| Compound | Space group | Case | Theory | Remark | Result |
|---|---|---|---|---|---|
| Ta6AgPd3 | Amm2 | constrained to the Ta6AgAu3 lattice | PBEsol | without LO-TO splitting | highest-frequency Γ mode without LO–TO splitting 175 cm-1 |
| CsTlIn2I4 | P2/m | -0.5% uniaxial strain along [010] | SCAN0 | - | calculated smallest valence-to-conduction band gap at the same k-point 3.583 eV |
| CrB-type yttrium monosilicide | Cmcm | (100)-plane biaxial strain: +3% | vdW-DF3-opt2 | - | softest optical mode frequency at q = 0 (negative if unstable) 142.2 cm-1 |
| MoCo3 | I4/mmm | - | LDA+SOC | - | density of states N(E) averaged over approximately E_F ± 0.2 eV 1.198 states/eV per atom; largest atomic spin magnetic moment 0.707 μ_B; highest atom-resolved orbital moment m_L in absolute value 0.038 μ_B |
| Sc3Ni2Zn | P4/mmm | (100)-plane biaxial strain: +2.4% | HSE06 | - | calculated electronic band gap 0.00 eV |
| HfNbWC2 | R3m | - | SevenNet-0 (machine-learned potential) | - | volume 13.4 Å³ per atom |
| Ti4In3 | P6/mmm | - | SCAN | - | volume 18.7 Å³ per atom |
| In3GaP3As | Cm | constrained to the In3GaP3Sb lattice | r2SCAN | without LO-TO splitting | highest-frequency Γ mode without LO–TO splitting 322 cm-1 |
| Be5STe4 | R3m | +2% biaxial strain in the (10-10) plane, other dimensions held | SevenNet-l3i5 (machine-learned potential) | - | ΔE vs. the undeformed cell 6.293 meV per atom; half-trace of the in-plane stress tensor (compression negative) 2.233 GPa |
| ScGa2 | Cmcm | - | HSE06 | - | ΔE_f -0.48 eV/atom |
| SnGe4SSe4 | R3m | uniaxially strained by -2% along [0001] | LDA | doubtful: it relaxed to a cell whose proportions differ from the given one's by over 8% | ΔE vs. the undeformed cell 1.450 meV per atom; σ_uniaxial (tensile > 0) -1.065 GPa |
| LiRuCl6 | R-3 | - | SevenNet-l3i5 (machine-learned potential) | not the ground state | single-crystal elastic constant C44 5.65 GPa; Poisson's ratio ν_H in the Hill approximation 0.266; isotropic aggregate V_P 2.627 km/s; polycrystalline transverse sound velocity 1.483 km/s; θ_D from the mean sound velocity 173.1 K |
| Mg3ZnSTe3 | R3m | - | PBEsol | - | ΔE_f -0.82 eV/atom |
| tantalum heminitride | P-31m | - | WC | - | density of states N(E) averaged over approximately E_F ± 0.2 eV 0.338 states/eV per atom |
| 1T-HfSe2 | P-3m1 | +1% uniaxial strain along [0001] | PET-OMat-S+D3(BJ) (machine-learned potential) | - | Tr(κ_L)/3 at 300 K 6.638 W/(m·K); basal-plane (⊥ c) lattice thermal conductivity at T = 300 K 9.056 W/(m·K); c-axis κ_lat at 300 K 1.802 W/(m·K); lattice thermal conductivity (κ_xx + κ_yy + κ_zz)/3 at 300 K with one isotope per element 6.713 W/(m·K) |
| YCo2Ag | P4/mmm | on the lattice of ScCo2Ag | WC | - | density of states N(E) averaged over approximately E_F ± 0.2 eV 0.983 states/eV per atom; ⟨v_F⟩ 2.515 10⁵ m/s; spin polarisation near the Fermi level -82.51 %; largest atomic spin magnetic moment 0.898 μ_B |